Calculated properties

LDA run on CaTe₃ (P4/mmm, no. 123) finished: mean magnitude of the group velocity on the Fermi surface = 15.28 10⁵ m/s
PBE run on HfRuN₂ (P6̄m2, no. 187) (remark: doubtful) finished: mean magnitude of the group velocity on the Fermi surface = 2.693 10⁵ m/s
PBE run on BaGe (Cmcm, no. 63), uniaxial strain ε = +1% along [001] (remark: doubtful) finished: mean magnitude of the group velocity on the Fermi surface = 3.062 10⁵ m/s
PBE run on half-Heusler ErNiSb (F4̄3m, no. 216) finished: mean magnitude of the group velocity on the Fermi surface = 0.338 10⁵ m/s, maximum spin magnetic moment on a single atom = 2.595 Bohr magnetons
r2SCAN run on AlSn (P-6m2), -4.5% uniaxial strain along [0001] (remark: doubtful) finished: mean magnitude of the group velocity on the Fermi surface = 13.11 10⁵ m/s, E(ε) − E(0) = 21.99 meV/atom
RPBE run on Li₂Pb (Fm3̄m, no. 225) finished: mean magnitude of the group velocity on the Fermi surface = 6.689 10⁵ m/s
PBE run on HfZrN2 (P-6m2) (remark: doubtful) finished: mean magnitude of the group velocity on the Fermi surface = 5.672 10⁵ m/s
PBE run on rock salt LaTe (remark: doubtful) finished: mean magnitude of the group velocity on the Fermi surface = 6.054 10⁵ m/s
PBEsol run on ordered Hg₀.₇₅Zn₀.₂₅ (Pm3̄m, no. 221) (remark: doubtful) finished: mean magnitude of the group velocity on the Fermi surface = 12.13 10⁵ m/s
revTPSS run on GaBAsSb (R3m, no. 160) finished: mean magnitude of the group velocity on the Fermi surface = 9.287 10⁵ m/s
PBE run on L11 PtCu (R3̄m, no. 166) finished: mean magnitude of the group velocity on the Fermi surface = 7.351 10⁵ m/s
r2SCAN run on Fe2PBr (R-3m) finished: mean magnitude of the group velocity on the Fermi surface = 1.590 10⁵ m/s, maximum spin magnetic moment on a single atom = 1.088 Bohr magnetons